Calculated properties

crystal, case, theory, remark, "log₁₀ of uptake rate on oxidized TiN over HfO₂ (lower limit, 150 °C)", "log₁₀ of uptake rate on oxidized TiN over HfO₂ (lower limit, 250 °C)", "log₁₀ of uptake rate on oxidized TiN over HfO₂ (lower limit, 350 °C)", log10(r_ox-TiN/r_HfO₂) upper bound (150 °C), log10(r_ox-TiN/r_HfO₂) upper bound (250 °C), log10(r_ox-TiN/r_HfO₂) upper bound (350 °C)
"TiN(111) bearing a full monolayer of O on the next N sites, one third of them capped with H, vs. amorphous HfO₂ at 6.7 OH/nm²", "initial uptake of tetrakis(dimethylamido)hafnium after the inhibitor bis(dimethylamino)dimethylsilane (100 Pa; a full layer wherever it stays), precursor partial pressure 10 Pa", transition-state theory on optB88-vdW//r²SCAN+rVV10 (no better than guessing on published processes), "r2SCAN+rVV10 missed its lab check on sticking probabilities; first steps on ideal surfaces, not a film's selectivity; one patch of a glass that a learned potential made; the limits are for a further step that takes 1 s or no time; this approach missed its lab check on selectivity; uptake on HfO2 is rough; uptake on oxidised TiN is rough", 7.1, 7.9, 8.4, 14.0, 13.6, 13.3